Calculated properties

At the HSE06-D3(BJ)//r2SCAN+rVV10 level, the reaction O-H* + Hf(MeCp)2Me2 → O-Hf(MeCp)Me2* + MeCpH (Hf(MeCp)2Me2 = dimethylbis(methylcyclopentadienyl)hafnium) at a full inhibitor layer of acetylacetone (enol) (bound by Hacac + OH* → C5H7O2* + H2O; 3.3 per nm²) on amorphous HfO2 with 6.7 OH per nm² (1.19 nm² cell) (remark: not checked against measurements; from a constrained structure, not a true saddle; one patch of a glass that a learned potential made) shows a ΔETS (vs. separated reactants) of 4.16 eV, a ΔE‡ (from the adsorbed state) of 4.94 eV and a ΔETS, inhibited minus uninhibited surface, each at its best site of 4.32 eV.